## Ti<sub>6</sub>MnSe<sub>2</sub> (space group P-62m, no. 189)
r2SCAN results
g(E<sub>F</sub>): 0.60 per eV per atom

## SrMnGa<sub>2</sub>Ge (space group P4/mmm, no. 123)
r2SCAN results
g(E<sub>F</sub>): 0.32 per eV per atom

## TiMnRu2 (space group Fm-3m)
r2SCAN results
g(E<sub>F</sub>): 0.70 per eV per atom

## CoGa<sub>2</sub>Al (space group Cmcm, no. 63)
r2SCAN results
g(E<sub>F</sub>): 0.26 per eV per atom

## Sr<sub>2</sub>AgZn (space group Fm-3m, no. 225)
r2SCAN results
g(E<sub>F</sub>): 0.84 per eV per atom

## La<sub>2</sub>Ni<sub>2</sub>Cu<sub>3</sub> (space group C2/m, no. 12)
r2SCAN results
g(E<sub>F</sub>): 0.40 per eV per atom

## Ti4BN2 (space group Cmcm)
r2SCAN results
g(E<sub>F</sub>): 0.36 per eV per atom

## La<sub>3</sub>PTe<sub>2</sub> (space group C2/c, no. 15)
r²SCAN+rVV10 results
g(E<sub>F</sub>): 0.48 per eV per atom

## HfCr<sub>2</sub>Pt<sub>9</sub> (space group P4/mmm, no. 123)
r2SCAN results
g(E<sub>F</sub>): 0.97 per eV per atom

## MnRh<sub>4</sub>CuIn<sub>2</sub> (space group P4/mmm, no. 123)
r2SCAN results
g(E<sub>F</sub>): 0.57 per eV per atom

## V<sub>12</sub>CrGa<sub>3</sub> (space group Pmmm, no. 47)
r2SCAN results
g(E<sub>F</sub>): 0.80 per eV per atom

## Nb<sub>2</sub>WSi<sub>6</sub> (space group C222, no. 21)
r2SCAN results
g(E<sub>F</sub>): 0.28 per eV per atom

## Ti<sub>4</sub>SiN<sub>2</sub>S (space group P-6m2, no. 187)
r2SCAN results
g(E<sub>F</sub>): 0.56 per eV per atom

## Ca<sub>2</sub>Au<sub>7</sub>Al<sub>12</sub> (space group P-3, no. 147)
r2SCAN results
g(E<sub>F</sub>): 0.34 per eV per atom

## SrCa<sub>4</sub>Pd (space group Immm, no. 71)
r2SCAN results
g(E<sub>F</sub>): 0.80 per eV per atom

## CoNi3Ge4 (space group Pm)
r2SCAN results
g(E<sub>F</sub>): 0.31 per eV per atom